We ran r2SCAN molecular dynamics on the recoil ejection of AlF from the surface of clean Al(111) surface after addition of 7.3 F/nm² (9.413 eV center-of-mass recoil of AlF along the outward normal, with its Al atom 1.58 Å below the highest atom and 3 Al-F bonds to the substrate, cell area 0.83 nm², T = 0 K, one trajectory) and found that its normal kinetic energy of AlF at 8.52 fs is 7.58 eV, its normal kinetic energy of AlF at 19.58 fs is 4.28 eV, its normal kinetic energy of AlF at 32.18 fs is 2.20 eV, its normal kinetic energy of AlF at 53.89 fs is 1.03 eV, its normal kinetic energy of AlF at 78.13 fs is 1.02 eV and its normal kinetic energy of AlF at 104.22 fs is 0.80 eV.